Calculated properties

isolated S⁰–Cd⁰ atom pair, lowest-energy state found, classical scattering from the repulsive branch, as a function of c.m. collision energy; scalar-relativistic LDA (remark: not checked against measurements); σMT(E = 100 eV): 3.81 Å²; σMT(E = 300 eV): 2.36 Å²; σMT(E = 1000 eV): 1.26 Å²; σMT(E = 3000 eV): 0.612 Å²
an isolated pair of neutral Si and Cd atoms, lowest electronic state found, classical scattering by the repulsive part of the potential, by centre-of-mass energy; scalar-relativistic MP2 (remark: not checked against measurements); σMT(E = 100 eV): 3.76 Å²; σMT(E = 300 eV): 2.33 Å²; σMT(E = 1000 eV): 1.18 Å²; σMT(E = 3000 eV): 0.567 Å²
isolated Li⁰–Rh⁰ atom pair, lowest-energy state found, classical scattering from the repulsive branch, as a function of c.m. collision energy; scalar-relativistic LDA (remark: not checked against measurements); σMT(E = 100 eV): 1.83 Å²; σMT(E = 300 eV): 0.994 Å²; σMT(E = 1000 eV): 0.443 Å²; σMT(E = 3000 eV): 0.175 Å²
isolated Br⁰–La⁰ atom pair, lowest-energy state found, classical scattering from the repulsive branch, as a function of c.m. collision energy; scalar-relativistic r2SCAN (remark: not checked against measurements); σMT(E = 100 eV): 5.56 Å²; σMT(E = 300 eV): 3.40 Å²; σMT(E = 1000 eV): 1.82 Å²; σMT(E = 3000 eV): 0.962 Å²
isolated Se⁰–Nb⁰ atom pair, lowest-energy state found, classical scattering from the repulsive branch, as a function of c.m. collision energy; scalar-relativistic Hartree-Fock (remark: not checked against measurements); σMT(E = 100 eV): 4.74 Å²; σMT(E = 300 eV): 2.90 Å²; σMT(E = 1000 eV): 1.52 Å²; σMT(E = 3000 eV): 0.811 Å²
isolated Ne⁰–Ca⁰ atom pair, lowest-energy state found, classical scattering from the repulsive branch, as a function of c.m. collision energy; scalar-relativistic r2SCAN (remark: not checked against measurements); σMT(E = 100 eV): 2.62 Å²; σMT(E = 300 eV): 1.38 Å²; σMT(E = 1000 eV): 0.651 Å²; σMT(E = 3000 eV): 0.265 Å²
an isolated pair of neutral Mg and Au atoms, lowest electronic state found, classical scattering by the repulsive part of the potential, by centre-of-mass energy; scalar-relativistic CCSD(T) (remark: not checked against measurements); σMT(E = 100 eV): 3.97 Å²; σMT(E = 300 eV): 2.40 Å²
an isolated pair of neutral Ne and Re atoms, lowest electronic state found, classical scattering by the repulsive part of the potential, by centre-of-mass energy; scalar-relativistic Hartree-Fock (remark: not checked against measurements); σMT(E = 100 eV): 3.42 Å²; σMT(E = 300 eV): 1.99 Å²; σMT(E = 1000 eV): 1.04 Å²; σMT(E = 3000 eV): 0.520 Å²